First-principles data

Formula & Case & Theory & Remark & Result \\
\hline
vacant O site near the boundary between non-crystalline SiO2 and non-crystalline InGaZnO4 (model 2) & 5.4 Å into the amorphous SiO2 from interface 1, total charge 0, reaction: Si-Si + H2S → Si-SH + H-Si & r²SCAN+rVV10 & one path at one site in one model; an end point may not be fully relaxed; the path dips below its start; not checked against measurements & EFS − EIS 0.40 eV \\
cubic AsB & chromium-on-boron substitution (Cr_B), charge state 0, 3 unpaired spins & PBEsol (partly with r²SCAN force constants) + T-matrix and Boltzmann transport & the same calculation in r2SCAN missed its lab check; leaves out scattering by the defect's spin or reorientation; from a small supercell, whose images affect the defect strongly; rough, as an atom is too loosely held to be harmonic & critical defect concentration for a 10% drop in κL at room temperature 3.1e+17 cm^-3; critical defect concentration for a 50% drop in κL at room temperature 3.7e+18 cm^-3 \\
interstitial O at the 180° domain wall on (010) in polar orthorhombic (Pca21) Hf0.5Zr0.5O2 & tetragonal distortion pattern retained, polar layers in registry, cations ordered in alternating (001) planes, q = -2, defect at fractional coordinates (0, 0, 0.5) of the nonpolar parent, 53 Å² of wall per defect, wall migration without O atoms leaving their cation tetrahedra & HSE06 on r²SCAN+rVV10 geometries & not checked against measurements & domain-wall motion barrier without the defect, for the same wall area 0.145 eV \\
gaseous IrOBr2⁺ & cation of: dibromooxoiridium & ωB97M-V//ωB97X-D3(BJ) & - & spin multiplicity of the ground state 1 \\
Cu2O(100) with 5.6 bridging OH per nm² (a model of copper's native oxide) & reaction MoCp2H2 → MoH(C5H5)2* + H* (MoCp2H2 = bis(cyclopentadienyl)dihydridomolybdenum), 1.43 nm² cell, gas at 10 Pa & transition-state theory on r²SCAN+rVV10 & this method missed its lab check on sticking probabilities; a lower path may exist; the product can fall back, so it assumes a further step that takes 1 s & log10(r_net / s⁻¹) per site at 150 °C, competing reactions neglected -8.0; log10(r_net / s⁻¹) per site at 250 °C, competing reactions neglected -6.7; log10(r_net / s⁻¹) per site at 350 °C, competing reactions neglected -7.1; log10(r_net / s⁻¹) per site at 450 °C, competing reactions neglected -8.0 \\
I_Si in δ-Ni2Si(100) (Ni termination, depth 3.5 Å) & c > a > b cell setting, I does not stay on the site when relaxed & RPBE on rescaled rev-vdW-DF2 geometries & the same calculation in rev-vdW-DF2 missed its lab check on pure metals; the clean slab may be magnetic; a host atom moved far off its site & incorporation energy of I in place of Si (I supplied by gaseous HI minus ½ H2, displaced atom going to crystalline Si) 4.03 eV \\
clean (110) facet of W & reaction AlMe2(OiPr) → AlC4H10O* + CH3* (AlMe2(OiPr) = isopropoxodimethylaluminium), cell footprint 1.13 nm² & r²SCAN+rVV10 & not checked against measurements & ΔE_rxn (separated reactants → adsorbed products, surface annealed) -3.46 eV \\
electron-impact fragmentation of WOI gas into the cation WI⁺ and the atomic anion O⁻ & - & PBE0-D3(BJ)//ωB97X-D3(BJ) & not checked against measurements & minimum energy thermochemically required for the reaction at 0 K 13.53 eV \\